Formula	Symmetry	Functional	Result
Ca3Ge2P4	P21/c	r2SCAN	elastic constant (C46) 6.3 GPa
AgCu2SbTe4	I-42m	r2SCAN+rVV10	elastic constant (C11) 67.2 GPa; elastic constant (C12) 46.6 GPa; elastic constant (C13) 45.2 GPa; elastic constant (C33) 68.1 GPa; elastic constant (C44) 23.9 GPa; elastic constant (C66) 26.2 GPa
potassium orthostannate	P-1	r2SCAN	elastic constant (C24) 3.1 GPa; elastic constant (C25) 4.4 GPa; elastic constant (C26) 1.2 GPa; elastic constant (C34) -5.9 GPa; elastic constant (C35) 1.5 GPa; elastic constant (C36) 1.6 GPa
SbS2	C2/m	r2SCAN+rVV10	elastic constant (C46) 1.4 GPa
β-selenious anhydride	-	r2SCAN+rVV10	elastic constant (C44) 11.6 GPa; elastic constant (C55) 15.4 GPa; elastic constant (C66) 16.3 GPa
LaRhGeO	P4/nmm	r2SCAN	elastic constant (C11) 178 GPa; elastic constant (C12) 81.4 GPa; elastic constant (C13) 68.0 GPa; elastic constant (C33) 99.0 GPa; elastic constant (C44) 40.5 GPa; elastic constant (C66) 81.8 GPa
TiNb2Mo3	Cmmm	r2SCAN	elastic constant (C11) 259 GPa; elastic constant (C12) 204 GPa; elastic constant (C13) 155 GPa; elastic constant (C22) 257 GPa; elastic constant (C23) 156 GPa; elastic constant (C33) 314 GPa
CsPr(CO3)2	P-1	r2SCAN	elastic constant (C44) 24.4 GPa; elastic constant (C55) 28.9 GPa; elastic constant (C66) 16.7 GPa; elastic constant (C14) -7.6 GPa; elastic constant (C15) 3.7 GPa; elastic constant (C16) 0.7 GPa
Ti6O	P-31m	r2SCAN	elastic constant (C11) 233 GPa; elastic constant (C12) 111 GPa; elastic constant (C13) 77.3 GPa; elastic constant (C33) 279 GPa; elastic constant (C44) 72.2 GPa; elastic constant (C15) 19.4 GPa
RuAsP	Pmn21	r2SCAN	elastic constant (C44) 161 GPa; elastic constant (C55) 169 GPa; elastic constant (C66) 88.9 GPa
C10H10F2O4S2	P-1	r2SCAN+rVV10	elastic constant (C11) 26.7 GPa; elastic constant (C12) 8.1 GPa; elastic constant (C13) 4.7 GPa; elastic constant (C22) 29.9 GPa; elastic constant (C23) 7.8 GPa; elastic constant (C33) 28.3 GPa
PdTeO4	P21/c	r2SCAN	elastic constant (C11) 208 GPa; elastic constant (C12) 129 GPa; elastic constant (C13) 129 GPa; elastic constant (C22) 199 GPa; elastic constant (C23) 126 GPa; elastic constant (C33) 323 GPa